Task: estimate the mBJ result for CuBiSrO3 [Cmcm] (remark: doubtful).
Answer: effective mass of electrons 1.29 mₑ

Q: What does PBEsol give for ScAlO3 [R-3c] (at 15 GPa) (remark: doubtful)?
A: The effective mass of electrons is 2.02 mₑ.

Q: What does vdW-DF-cx give for ordered Ba0.5Ca0.5SnO3 [P4mm]?
A: The effective mass of electrons is 0.16 mₑ.

Task: estimate the PBE+U result for Ti4LaCa2LiO12 [I4/mmm] (remark: doubtful).
Answer: effective mass of electrons 0.63 mₑ